Calculated properties

When YPdZn2 (space group Cmcm) is calculated with r2SCAN, the dNN(Pd–Zn) is 2.64 angstrom and the dNN(Y–Pd) is 2.80 angstrom. When CsAgSnBr6 (space group P312) is calculated with r2SCAN+rVV10, the dNN(Sn–Br) is 2.63 angstrom, the dNN(Ag–Br) is 2.84 angstrom and the dNN(Cs–Br) is 3.56 angstrom. We ran r2SCAN+rVV10 on C12H8Cl3NO2S (space group P-1) and found that its dNN(H–N) is 1.02 angstrom, its dNN(C–H) is 1.08 angstrom, its NN C–C separation is 1.38 angstrom, its dNN(O–S) is 1.44 angstrom and its dNN(C–Cl) is 1.73 angstrom. When Ho2Al3Si2 (space group C2/m) is calculated with r2SCAN, the NN Si–Si separation is 2.37 angstrom, the dNN(Al–Si) is 2.60 angstrom and the dNN(Ho–Si) is 2.86 angstrom. We ran r2SCAN on Hf4ZrZn5 (space group P4/mmm) and found that its dNN(Hf–Zn) is 2.83 angstrom and its dNN(Zr–Zn) is 2.88 angstrom. When Cu7Ag (space group Cmmm) is calculated with r2SCAN, the NN Cu–Cu separation is 2.48 angstrom and the dNN(Cu–Ag) is 2.60 angstrom. When YbYAl6(BO3)8 (space group R32) is calculated with r2SCAN, the dNN(B–O) is 1.37 angstrom, the dNN(Al–O) is 1.86 angstrom, the dNN(Yb–O) is 2.30 angstrom and the dNN(Y–O) is 2.32 angstrom. We ran r2SCAN+U on CoTa3(PO4)6 (space group P1) and found that its dNN(P–O) is 1.48 angstrom, its dNN(Co–O) is 1.93 angstrom and its dNN(Ta–O) is 1.94 angstrom. We ran r2SCAN on Nb6P2N (space group C2/m) and found that its dNN(Nb–N) is 2.19 angstrom and its dNN(Nb–P) is 2.54 angstrom. When Sc3Cu4Ga2 (space group P-3m1) is calculated with r2SCAN, the dNN(Cu–Ga) is 2.49 angstrom, the NN Cu–Cu separation is 2.57 angstrom and the dNN(Sc–Cu) is 2.61 angstrom. When KPuF4 (space group P4/mmm) is calculated with r2SCAN, the dNN(Pu–F) is 2.40 angstrom and the dNN(K–F) is 2.67 angstrom. We ran r2SCAN+U+rVV10 on CsMn2PuCl8 (space group R-3) and found that its dNN(Mn–Cl) is 2.29 angstrom, its dNN(Pu–Cl) is 2.73 angstrom and its dNN(Cs–Cl) is 3.72 angstrom. We ran r2SCAN on La2AgZn (space group Pmm2) and found that its dNN(La–Ag) is 3.17 angstrom, its dNN(Ag–Zn) is 3.22 angstrom and its dNN(La–Zn) is 3.22 angstrom. We ran r2SCAN+rVV10 on Na2TeCl5 (space group Cmcm) and found that its dNN(Te–Cl) is 2.48 angstrom and its dNN(Na–Cl) is 2.74 angstrom. When ScAg8Zn2 (space group C2/m) is calculated with r2SCAN, the dNN(Ag–Zn) is 2.74 angstrom and the dNN(Sc–Ag) is 2.86 angstrom. We ran r2SCAN+rVV10 on La6NiSb2 (space group P-62m) and found that its dNN(La–Ni) is 2.93 angstrom and its dNN(La–Sb) is 3.36 angstrom. When PbInIO6 (space group P312) is calculated with r2SCAN, the dNN(I–O) is 1.90 angstrom, the dNN(In–O) is 2.16 angstrom and the dNN(Pb–O) is 2.56 angstrom. We ran r2SCAN on PtCuAuZn (space group Pmmm) and found that its dNN(Cu–Au) is 2.67 angstrom and its dNN(Pt–Zn) is 2.67 angstrom. We ran r2SCAN+rVV10 on Cs2Hg3Br8 (space group C2/m) and found that its dNN(Hg–Br) is 2.47 angstrom and its dNN(Cs–Br) is 3.57 angstrom. When K2EuGeSe5 (space group P2_1/c) is calculated with r2SCAN+rVV10, the dNN(Ge–Se) is 2.34 angstrom, the NN Se–Se separation is 2.54 angstrom, the dNN(Eu–Se) is 3.06 angstrom and the dNN(K–Se) is 3.14 angstrom. We ran r2SCAN+U on FeTe2O5 (space group Pna2_1) and found that its dNN(Te–O) is 1.86 angstrom and its dNN(Fe–O) is 2.09 angstrom. When La3Co2B2N3 (space group I4/mmm) is calculated with r2SCAN, the dNN(B–N) is 1.48 angstrom, the dNN(Co–B) is 2.11 angstrom and the dNN(La–N) is 2.55 angstrom. When ZnCr5Se8 (space group F-43m) is calculated with r2SCAN, the dNN(Zn–Se) is 2.46 angstrom and the dNN(Cr–Se) is 2.47 angstrom. We ran r2SCAN+rVV10 on CaBi2O(BO3)2 (space group Pnma) and found that its dNN(B–O) is 1.36 angstrom, its dNN(Bi–O) is 2.09 angstrom and its dNN(Ca–O) is 2.31 angstrom. When Zn11InGa (space group C2/m) is calculated with r2SCAN, the NN Zn–Zn separation is 2.54 angstrom, the dNN(Zn–Ga) is 2.67 angstrom and the dNN(Zn–In) is 2.96 angstrom. When Mn2Cr(PO4)3 (space group C2/c) is calculated with r2SCAN+U, the dNN(P–O) is 1.49 angstrom, the dNN(Mn–O) is 1.85 angstrom and the dNN(Cr–O) is 1.99 angstrom. When Y2Co3Ge4 (space group Cmce) is calculated with r2SCAN, the dNN(Co–Ge) is 2.39 angstrom and the dNN(Y–Ge) is 2.91 angstrom. When MnTi(PO4)2 (space group R3) is calculated with r2SCAN+U, the dNN(P–O) is 1.49 angstrom, the dNN(Ti–O) is 1.86 angstrom and the dNN(Mn–O) is 2.04 angstrom. We ran r2SCAN on Ba3CeRe2N8 (space group P-3m1) and found that its dNN(Re–N) is 1.75 angstrom, its dNN(Ce–N) is 2.34 angstrom and its dNN(Ba–N) is 2.58 angstrom. We ran r2SCAN+rVV10 on CsNaMg2As2 (space group P4mm) and found that its dNN(Mg–As) is 2.65 angstrom, its dNN(Na–Mg) is 3.24 angstrom and its dNN(Cs–As) is 3.66 angstrom. We ran r2SCAN on Ti8MnGe2 (space group Immm) and found that its dNN(Ti–Mn) is 2.34 angstrom, its dNN(Ti–Ge) is 2.76 angstrom and its NN Ti–Ti separation is 2.76 angstrom. When LaMnGe3 (space group I4mm) is calculated with r2SCAN, the dNN(Mn–Ge) is 2.40 angstrom and the dNN(La–Ge) is 3.25 angstrom.